Q: What does r2SCAN give for defect chalcopyrite CdGa2S4 (T = 600 K)?
A: The frequency at 50% cumulative lattice thermal conductivity for 100 nm grains is 47 cm-1 and the frequency at 90% cumulative lattice thermal conductivity for 100 nm grains is 90 cm-1.